Within DFT-HSE06, a Hf atom (bonded to 5 O at 1.89 to 2.20 Å; 1.3 Å into the monoclinic HfO2 from the interface) in a stack of monoclinic HfO2(001) slab supported on non-crystalline SiO2 (remark: one small model of the interface) is found to have a ground-state IAO charge of Hf of 1.58 e.